Computed values

When F at the O position in Ba4Ga2O7 (barium gallium oxide) (P21/c) (site 4e at 0.01 0.66 0.18, in the growth that favours it most) is calculated with r2SCAN with HSE06 band edges (remark: further charges may be stable), the formation energy with Fermi level at valence band top (charge +1) is -2.11 eV and the formation energy with Fermi level at valence band top (charge -1) is 5.77 eV.
We ran r2SCAN with HSE06 band edges on a Zn self-interstitial in Mg3ZnO4 (magnesium zinc oxide) (Pm-3m) (in the growth that favours it most) (remark: further charges may be stable) and found that its formation energy with Fermi level at valence band top (charge +2) is 1.65 eV, its formation energy with Fermi level at valence band top (charge +1) is 4.93 eV and its formation energy with Fermi level at valence band top (charge 0) is 8.65 eV.
When a vacant B site in CaB2C2 (I4/mcm) (in the growth that favours it most) is calculated with r2SCAN with HSE06 band edges (remark: further charges may be stable), the formation energy with Fermi level at valence band top (charge +3) is 1.63 eV, the formation energy with Fermi level at valence band top (charge +2) is 2.28 eV, the formation energy with Fermi level at valence band top (charge +1) is 2.62 eV and the formation energy with Fermi level at valence band top (charge 0) is 3.59 eV.
We ran r2SCAN with HSE06 band edges on a vacant Li site in Li4TaNb3O12 (lithium tantalum niobium oxide) (R3) (site 3a at 0 0 0.25, in the growth that favours it most) and found that its formation energy with Fermi level at valence band top (charge +2) is 0.24 eV and its formation energy with Fermi level at valence band top (charge -1) is 3.14 eV.
When Sc at the Mg position in CuMg2AlSe4 (copper magnesium aluminum selenide) (I-42m) (in the growth that favours it most) is calculated with r2SCAN with HSE06 band edges (remark: further charges may be stable), the formation energy with Fermi level at valence band top (charge +1) is -0.21 eV, the formation energy with Fermi level at valence band top (charge 0) is 1.73 eV, the formation energy with Fermi level at valence band top (charge -1) is 4.46 eV and the formation energy with Fermi level at valence band top (charge -2) is 7.92 eV.
We ran r2SCAN+rVV10 with HSE06 band edges on C on P's site in MgSnAsP (I212121) (in the growth that favours it most) and found that its formation energy with Fermi level at valence band top (charge +1) is 3.70 eV, its formation energy with Fermi level at valence band top (charge 0) is 3.38 eV and its formation energy with Fermi level at valence band top (charge -1) is 3.58 eV.
We ran r2SCAN with HSE06 band edges on Si at the Al position in GaAl7O12 (gallium aluminum oxide) (R-3) (site 6c at 0 0 0.35, in the growth that favours it most) (remark: further charges may be stable) and found that its formation energy with Fermi level at valence band top (charge +1) is -2.78 eV and its formation energy with Fermi level at valence band top (charge -1) is 11.01 eV.
When F on Se's site in Mg4ZnSe5 (R3m) (site 3a at 0 0 0.75, in the growth that favours it most) is calculated with r2SCAN+rVV10 with HSE06 band edges, the formation energy with Fermi level at valence band top (charge +1) is -0.27 eV and the formation energy with Fermi level at valence band top (charge -1) is 4.81 eV.